Computed values

Task: estimate the transition-state theory on optB88-vdW//r2SCAN+rVV10 (no better than guessing on published processes) result for the initial uptake of HfCl4 after the inhibitor pyrrole (100 Pa; a layer with a one-molecule gap in each cell wherever it stays) on clean Cu(111) surface versus an a-HfO2 surface with 6.7 OH groups per nm² (precursor gas at 10 Pa) (remark: r2SCAN+rVV10 missed its lab check on sticking probabilities; first steps on ideal surfaces, not a film's selectivity; one patch of a glass that a learned potential made; the limits are for a further step that takes 1 s or no time; this approach missed its lab check on selectivity; uptake on Cu(111) is rough; uptake on HfO2 is rough).
Answer: lower limit of log10 of the uptake rate on Cu(111) over that on HfO2 (150 °C) -8.1 and upper limit of log10 of the uptake rate on Cu(111) over that on HfO2 (150 °C) 0.0